Computed values

- aqueous conversion of [Hf(C6H4NO2)(OH)3(H2O)2] (capped octahedral, singlet, ligand bound by 1 carboxyl O and 1 ring N) to [Hf(C6H4NO2)(OH)3(H2O)] (octahedral, singlet, ligand bound by 1 carboxyl O and 1 ring N), balanced by liquid water; ligand, in any protonation state: picolinate: PBE0-D3(BJ)/SMD//B3LYP-D4 with no outer waters (remark: not checked against measurements) ΔG° at 25 °C -24.9 kJ mol⁻¹
- H-terminated Si(100)-(2×1) (one H per dimer atom), Cu atom (in C5HCuF6O2; bonded to 2 O, and to 3 Si of the surface) of the adsorbed product of the step Si-H* + Cu(hfac)2 → Si-Cu(hfac)* + Hhfac, adsorbate coverage of 0.85 per nm²: r²SCAN ΔSCF on r²SCAN+rVV10 geometries (remark: not checked against measurements; the product may have lower forms; less sure for a transition metal in a compound) core-level Cu 2p3/2 binding-energy shift (relative to Cu bonded to 2 O and 2 C in gaseous Cu(hfac)(vtms)) -2.10 eV, initial-state part of the Cu 2p3/2 shift (relative to Cu bonded to 2 O and 2 C in gaseous Cu(hfac)(vtms)) 0.06 eV, final-state (screening) part of the Cu 2p3/2 shift (relative to Cu bonded to 2 O and 2 C in gaseous Cu(hfac)(vtms)) -2.16 eV
- a-InGaZnO₄ (cooling rate 3 K/ps), O atom (bonded to 1 In, 2 Ga and 1 Zn; 3.74 Å from the defect) at an O vacancy (charge +2; the missing O was bonded to 3 Ga; nearest metals Ga at 1.6 Å, Ga at 2.1 Å, Ga at 2.7 Å, Ga at 2.7 Å and In at 3.2 Å): r2SCAN (remark: such values missed their lab check; a learned potential made the glass; includes a lasting rearrangement of the glass) electric quadrupole coupling constant C_Q of the O-17 nucleus -2.98 MHz, quadrupolar asymmetry parameter ηQ 0.57
- β-Ga₂O₃ (space group C2/m), Li substituting for Ga, charge -1, spin 1/2, on the Ga site with 4 O at a mean 1.84 Å, about Cs symmetry, nucleus: O with 2 Ga at 1.78 to 1.84 Å and 1 Li at 1.83 Å, 2.94 Å from the atom with the most spin, mean of 2 alike: HSE06 p-projected spin magnetization within the atom's PAW sphere 0.016 electrons
- Si-O acid hydrolysis step in wet etching of Al silicate with aqueous H₃O⁺ (cluster model SiF₃-OAl(OH)₂(H₂O)), 3 additional explicit water molecules, 1 M etchant, associative mechanism: ωB97M-V/C-PCM//B3LYP-D4 (remark: this method missed its lab check; the change with temperature is unreliable; the metal has fewer neighbors than in many solids, so may react far more easily than its film; the metal may hold too few waters; forms with a further bridge, which can be much lower, were left out) log₁₀(k_TST/s⁻¹) per bond (80 °C, [etchant] = 1 M) 5.8, log₁₀(k_TST/s⁻¹) per bond (160 °C, [etchant] = 1 M) 6.8
- B-Nb₂O₅, Cd substituting for Nb: G0W0 from r²SCAN + r²SCAN relaxation energies (remark: a charge may not be stable; the host's gap is unsure; the carriers probably lie mostly on the host's atoms; a doubtful quasiparticle; not converged with the cell's size; not checked against measurements) (2+/+) CTL above the VBM 0.53 eV
- monoclinic HfO₂, Cu–Sc defect pair (Cuᵢ–Sc_Hf), lowest formation energy configuration for each q: HSE06 (remark: not checked against measurements) lowest principal value of the force dipole tensor at defect charge q = 0 (positive when it dilates the crystal) 3.0 eV, intermediate eigenvalue of the elastic dipole tensor in charge state 0 (positive for lattice expansion) 5.4 eV, largest principal value of the elastic dipole tensor in charge state 0 (positive for lattice expansion) 10.8 eV
- wurtzite GaN (space group P6₃mc), Si–In defect pair (Si_Ga–In_Ga), charge state +1: r2SCAN (remark: such values missed their lab check, which had only other elements) initial-state EB(defective) − EB(pristine) for Ga 2p, averaged over 2 atoms 3.5 Å from the defect center 0.51 eV, initial-state EB(defective) − EB(pristine) for Ga 2p, averaged over 4 atoms 4.2 Å from the defect center 0.51 eV, ΔEB(Ga 2p) w.r.t. perfect bulk (initial-state approx., 1 atom, 4.8 Å from defect center) 0.46 eV
- co-substituted orthorhombic ZrO₂ (space group Pbcn, No. 60) with 3.12% Sc occupancy of the cation sites and 1.56% Cl occupancy of the anion sites, fully relaxed, single Zr₃₁ScO₆₃Cl SQS: r²SCAN+rVV10 effective CN of Sc 5.1, average bond length of Sc 2.106 angstrom, effective CN of Zr 5.7, average bond length of Zr 2.096 angstrom, effective CN of Cl 3.6, average bond length of Cl 2.549 angstrom
- the reaction Al(CH3)2Cl* → Al(CH3)2* + Cl* on Al-terminated Al3Ti(110) precovered with 10.0 Cl per nm², 1.4 nm² cell: harmonic transition-state theory on RPBE//rev-vdW-DF2 (remark: the surface itself rearranges; counts from the reactant's rearranged layer; may include a further rebuilding of the surface; may be too fast, as any rise to the separated fragments isn't counted) log10 of the reactive sticking coefficient at 300 °C, neglecting site blocking by the layer -49.6
- the reaction cyclo[C(O)CCH2CHCHCHCHCH]* + O* → cyclo[C(O)CCH2CHCHCCHCH]* + OH* on Rh(100): harmonic transition-state theory on RPBE//rev-vdW-DF2 (remark: a lower path, on which other bonds change too, may exist) log10 of the site-normalized forward rate constant in s⁻¹ at unit coverages, 200 °C -0.1, log10 of the site-normalized forward rate constant in s⁻¹ at unit coverages, 300 °C 2.1, log10 of the site-normalized forward rate constant in s⁻¹ at unit coverages, 400 °C 3.7, log10 of the backward rate constant in site⁻¹ s⁻¹ at 300 °C and unit coverages 0.0
- Ni(cyclo[C(CHCH3)CHCHCHCH])(EtCp) adsorbed on Al-terminated Ni2Al3(10-11): rev-vdW-DF2 (remark: some starts fell apart, so it may be short-lived) minimum adsorbate–surface Ni–Al distance 2.31 angstrom, minimum adsorbate–surface C–Al distance 2.12 angstrom, longest C–C bond in the adsorbed species 1.53 angstrom, d_max(Ni-C) within the adsorbate 2.35 angstrom
- inward diffusion of Cl at the Si-terminated tetragonal WSi2(112) surface, 1.2 Cl atoms/nm², from its most stable site on the surface to that 2.15 to 4.3 Å deep: RPBE + harmonic transition-state theory on rescaled rev-vdW-DF2 geometries and vibrations (remark: not checked against measurements; rough, as the saddle is mainly a motion of other atoms; the saddle leads to a state with a displaced host atom) rate constant at 200 °C expressed as log₁₀(k/s⁻¹) -95.4, rate constant at 300 °C expressed as log₁₀(k/s⁻¹) -76.7, rate constant at 400 °C expressed as log₁₀(k/s⁻¹) -63.5
- NH₂/NH-terminated β-Si₃N₄(0001) (6.0 NH₂ nm⁻², 6.0 NH nm⁻²), band of the antisymmetric N-H stretch of hydrogen-bonded NH2 bonded to Si (one mode per cell) at the reacting site after the step N-H* + MoF6 → N-MoF5* + HF, in-plane cell area of 1.5 nm²: r²SCAN+rVV10 (remark: other bonds also changed, which the equation doesn't show; the product may have lower forms) length of the H···F or H···N hydrogen bond 2.35 angstrom
- cubic BN, vacancy–Be defect pair (V_N–Be_B), charge +1, spin 1/2, about C3v symmetry, nucleus: B with 4 N at 1.55 to 1.57 Å, 2.57 Å from the atom with the most spin, mean of 3 alike, the lower in isotropic coupling's size of 2 such: r²SCAN on HSE06 geometries N↑ − N↓ in the atom's Voronoi cell 0.003 electrons
- CH₃OH* dissociation to CH₂OH* + H* on CH₂CHCHCH₂/Ru(0001) with 2.0 CH₂CHCHCH₂ species/nm², in-plane cell area 1.02 nm²: harmonic transition-state theory on optB88-vdW//rev-vdW-DF2 (remark: the same calculation in rev-vdW-DF2 missed its lab check on clean surfaces' barriers; any barrier to entering the layer is left out) log10 of the reactive sticking coefficient at 300 °C, neglecting site blocking by the layer -4.6
- gas-phase dissociative ionization e⁻ + Si(SiMe3)F3 → Si(SiMe3)F2 + F⁺ + 2 e⁻: CCSD(T)//ωB97X-D3(BJ) (remark: not checked against measurements) Eth (thermochemical, 0 K) 24.24 eV
- amorphous In-Zn mixed oxide with a molar In-to-Zn ratio of 2:1, O atom (neighbours In at 2.08 Å (which has 5 O), In at 2.09 Å (5 O), In at 2.13 Å (5 O); 2.63 Å from the defect) at an O vacancy holding one H (charge +1; as H on metal; the missing O was bonded to 3 In and 1 Zn; nearest metals In at 2.1 Å, In at 2.2 Å, In at 2.5 Å, Zn at 2.7 Å and In at 3.6 Å): LAK on r²SCAN geometries (remark: such values missed their lab check; a learned potential made the glass; includes a lasting rearrangement of the glass) electric quadrupole coupling constant C_Q of the O-17 nucleus 4.22 MHz, quadrupolar asymmetry parameter ηQ 0.36
- non-crystalline SiC hydrogenated to 42 at.% H (cell formula Si₄₀C₄₄H₆₀), reaction Si-Si + CH3OH → Si-OCH3 + H-Si of one molecule with one Si-Si bond, lowest of all such bonds tested: r²SCAN+rVV10 (remark: barely checked against measurements; the glass is a bond-switching model; probably about 0.2 eV too low, to judge by coupled cluster on molecules) barrier height ΔE‡ relative to the infinitely separated molecule and glass 1.19 eV
- hydroxyl-covered hexagonal La₂O₃(0001) bearing 10.0 OH groups per square nanometer, surface O atom (bonded to H and 2 La, and to Si of the adsorbate; donating an H bond to O; 0.2 Å above the adsorbate-free surface's top heavy atom) beside the adsorbed product of the step O-H* + Si2Cl6 → O-Si(SiCl3)Cl2* + HCl (SiCl3 = trichlorosilyl), adsorbate coverage of 0.83 per nm²: r²SCAN+rVV10 (remark: one of several forms of this termination; the surface is metastable, as it has a lower form; the product may have lower forms) internuclear distance of the oxygen-hydrogen bond 0.99 angstrom, shortest O–La bond length 2.70 angstrom, longest O–La bond 2.72 angstrom, distance from surface O to the bonded Si atom of the adsorbate 1.78 angstrom, H···acceptor distance of the hydrogen bond donated to O 1.79 angstrom
- cubic Y₂O₃ (space group Ia3̄), Y vacancy, Y site, CN = 6 (O), d_avg = 2.28 Å, M = 1 μB (q = 0), 0 μB (q = -1): DD-r²SCAN (remark: one charge is never the lowest (negative U); such values missed their lab check) vertical photoluminescence energy for electron capture at charge 0 2.43 eV, vertical optical ionization energy, electron to the conduction band, initial charge state -1 5.73 eV
- a-InGaZnO (In:Ga:Zn = 1:3:6), Ga atom (bonded to 4 O; 2.89 Å from the defect) at interstitial H (charge -1; as H on metal; nearest metals Zn at 1.6 Å, Zn at 1.9 Å, Zn at 2.7 Å, Ga at 2.9 Å and Zn at 3.3 Å): r2SCAN (remark: not checked against measurements; a learned potential made the glass; usually not the lowest form at this charge; includes a lasting rearrangement of the glass; without the cell's charged background, about 0.2 eV higher per unit of positive charge; with the core hole its sign may differ) Ga 1s BE shift (initial state only) vs. mean Ga BE of the defect-free film 0.14 eV, initial-state Ga 1s core-level shift (CLS) from the same atom's binding energy in the pristine structure -0.01 eV
- α-cristobalite SiO2(101) with 4.9 single silanols per nm², band of the Hf-O stretch of O bonded to Hf and Zn (mixed with the Zn-O stretch of O bonded to Hf and Zn; Si-O stretch of OH bonded to Si; one mode per cell) at the reacting site after the step Zn-O-H* + HfCl4 → Zn-O-HfCl3* + HCl (earlier: ZnMe2 binds at O-H and loses Me as CH4, then H2O replaces the grafted group's Me with OH, releasing CH4), 1.6 nm² cell: PBEsol (remark: not checked against measurements; the product may have lower forms; rough, from few k-points) in-plane IR intensity per cell (x + y) 73 km/mol
- the aqueous cleavage of the Si-N bond of Si(SiH3)3-NHSiH3 (a cluster model of silicon-rich nitride) by F⁻, 3 further explicit waters, etchant at 1 mol/L, associative path: r²SCAN-D4/SMD//B3LYP-D4 (remark: this method missed its lab check; the change with temperature is unreliable; the vibrations don't confirm a saddle; ωB97M-V's Si-N barriers are far below those from measured etch rates) log₁₀(k_TST/s⁻¹) per bond (80 °C, [etchant] = 1 M) 0.4
- Si(C₃H₂O₄)₂(OH)₂²⁻ (aq), octahedral, singlet, ligand bound by 4 carboxyl O; ligand, in any protonation state: malonate: B3LYP-D4/C-PCM with no outer waters length of the shortest bond between Si and a carboxyl O of the ligand 1.819 angstrom, Si–O(ligand carboxyl) bond length (max.) 1.844 angstrom, shortest silicon–hydroxide bond length 1.718 angstrom, Si–OH bond length (max) 1.723 angstrom
- ferroelectric Pca2_1 ZrO₂(001) film sandwiched between B-terminated ZrB₂(0001) electrodes under short-circuit conditions, 8 cation layers, mismatch taken up by straining the AlB₂-type ZrB₂, abrupt interfaces, no domain walls, P = 0 taken at cubic fluorite: RPBE on r²SCAN+rVV10 geometries (remark: not checked against measurements) out-of-plane electric field Ez inside the film (negative if antiparallel to P) 2.7 MV/cm
- corundum (Al₂O₃), vacancy–Y defect pair (V_Al–Y_Al), charge 0, spin 1/2, about C1 symmetry, nucleus: Al with 6 O at 1.86 to 1.97 Å, part of the defect, 3.64 Å from the atom with the most spin: DD-PBE0 on HSE06 geometries (remark: a lower, rearranged state exists; the isotropic part lacks core polarization) ²⁷Al isotropic hyperfine coupling constant -0.40 MHz, axial part b of the aluminum-27 hyperfine interaction (A∥ = A_iso + 2b) 0.40 MHz
- Mn at the Rh(111)/TaN(0001) coincidence interface with N-terminated WC-type TaN, one impurity atom per 1.00 nm², near-coincidence match of 16:13 surface cells, in-plane rotation 13.9°, misfit accommodated by straining TaN 1.5% and 1.5%: r2SCAN (remark: not checked against measurements; an idealized interface, with no sites tried inside the TaN) segregation energy at the most stable site, relative to a substitutional site in bulk Rh (negative = favorable segregation) -0.69 eV
- trigonal W₂C (tungsten carbide) (space group P3̄1m), chlorine trapped by the tungsten vacancy, Cl in V_W (3 W, 5 C nearby), displaced host C, solution energy with vacancy formation, μ_Cl from Cl₂(g), μ_W = elemental W: r²SCAN+rVV10 on rescaled r²SCAN geometries (remark: not checked against measurements) solution energy without ZPE correction 2.72 eV, E_sol incl. r2SCAN ZPE 2.77 eV
- cuprite Cu₂O, N–N defect pair (N_O–N_O), lowest formation energy configuration for each q: DD-r²SCAN (remark: the spin is unsure; not checked against measurements) V_rel (q = 0) -2.8 Å3
- (111) CaF₂, reaction CaH* + F* + H2(g) → CaH2* + HF(g) at a top Ca atom (originally bonded to 7 F), surface area of 1.52 nm² per cell: RPBE//r²SCAN+rVV10 (remark: not checked against measurements) ΔE_rxn for the ligand-uptake step 2.31 eV
- HfO₂ in the tetragonal P42/nmc phase with 6.25% barium and 6.25% tungsten substitution on the cation sublattice, fully relaxed, single Hf₂₈Ba₂W₂O₆₄ SQS: r²SCAN+rVV10 (remark: the tetragonal cell is distorted, and is tetragonal only on average) volumetric mass density 10.118 g/cm³, effective frequency of the polar lattice vibrations 226 1/cm